Simulation summary

formula & symmetry & system & method & remark & ¹¹⁵In hyperfine A-tensor eigenvalue with the smallest absolute value [MHz] & indium-115 hyperfine tensor eigenvalue with the second-largest absolute value [MHz] & principal ¹¹⁵In hyperfine coupling constant of largest magnitude [MHz] \\
\hline
bixbyite indium oxide & - & manganese incorporated on the indium sublattice, charge 0, spin 2, on the In site with 6 O at a mean 2.19 Å, about C2 symmetry, nucleus: In with 6 O at 2.10 to 2.23 Å, 3.87 Å from the atom with the most spin, mean of 2 alike & hybrid DFT (HSE06) & the isotropic part lacks core polarization & 4.48 & 4.87 & 5.85 \\
InGaZnO$_4$ (IGZO) & P2/m, No. 10 & complex of a zinc monovacancy and hafnium incorporated on the indium sublattice, Ga and Zn ordered in rows, charge 0, spin 1/2, on the In site with 6 O at a mean 2.19 Å, about C1 symmetry, nucleus: In with 6 O at 2.11 to 2.24 Å, 4.75 Å from the atom with the most spin & hybrid DFT (HSE06) & this charge is never the stable one; the isotropic part lacks core polarization & -7.66 & -9.00 & -9.08 \\